Computed values

1. Rb2Te3 [Cmc21]: HSE06 calculated minimum vertical gap between the valence and conduction bands 1.20 eV